| Crystal | Theory | Remark | d<sub>min</sub>(N–Ni), adsorbate N to surface Ni [Å] | d<sub>min</sub>(C–Ni), adsorbate C to surface Ni [Å] | d<sub>min</sub>(Si–Ni), adsorbate Si to surface Ni [Å] | d<sub>min</sub>(H–Ni), adsorbate H to surface Ni [Å] | r<sub>max</sub>(C–N), adsorbate-internal bonds [Å] | r(C–C) within the adsorbate [Å] |
|---|---|---|---|---|---|---|---|---|
| cyclo[C(CH3)(NCH3)N(CH3)SiH] adsorbed on Ni(111) | rev-vdW-DF2 | some starts fell apart, so it may be short-lived | 1.94 | 2.04 | 2.11 | 1.57 | 1.48 | 1.52 |